Simulation summary

We ran rev-vdW-DF2 on Ge$_2$Sb$_2$Se$_5$ (P$\bar{3}$m1, No. 164) (remark: doubtful: the gap is so narrow that the bands may be crossed or inverted) and found that its theoretical minimum direct band gap is 0.045 eV.
We ran DFT (PBEsol) on V substituting for Mo in W2MoSi6 (C222) (1 in 4) and found that its substitution energy is -0.27 eV.
When Y$_3$InO$_6$ (Pc, No. 7) is calculated with r²SCAN+D3(BJ) (remark: doubtful), the directionally averaged hole effective mass (harmonic mean) is 2.449 mₑ.
When WN (10$\bar{1}$0) (P6$_3$mc, No. 186) (10.0 Å thick) is calculated with DFT (PBE), the DOS near E$_F$ (about ±0.4 eV) is 0.598 states/eV per atom.
When Y$_2$ScInN$_4$ (010) (C2/m, No. 12) (8.4 Å thick) is calculated with DFT (PBEsol), the average nearest-neighbour interatomic distance is 2.209 Å, the film thickness (nucleus to nucleus) is 6.708 Å and the shortest nearest-neighbor distance is 2.117 Å.
We ran WC on Sr3CuFe2O6 (Pmmm) (remark: doubtful: it includes the strain energy of another functional's geometry) and found that its E$_f$ is -1.98 eV per atom.
We ran MACE-MPA-0 (machine-learned potential) on a neutral aluminum vacancy (V$_\text{Al}$) in Hf$_4$AlN$_3$ (P6$_3$/mmc, No. 194) (48-atom host supercell, chemical potentials taken from the elemental phases) and found that its formation energy E$_f$ is 2.26 eV.
When the (0001) face of CuMgO₃ (R3̄) (4.6 Å film) is calculated with PET-OMat-S (machine-learned potential), the specific surface energy is 1.03 J m⁻².
We ran HSE06@PBE on a nanosheet of BiSbSeTe$_2$ (C2/m, No. 12) (number of layers: 2) and found that its theoretical energy band gap is 0.70 eV.
We ran rSCAN on RbNbSe$_3$ (Pm, No. 6) and found that its theoretical HOMO-LUMO gap is 0.000 eV.
When a thin (10$\bar{1}$0)-oriented layer of TiMoN$_2$ (~7 Å thick, outermost N replaced by As) is calculated with DFT (PBE), the electron work function is 4.86 eV.
When a beryllium-on-aluminum substitution (Be$_\text{Al}$) in zinc-blende AlAs (F$\bar{4}$3m, No. 216) (substitution level 1/27) is calculated with MACE-MPA-0 (machine-learned potential), the substitution energy is 0.85 eV.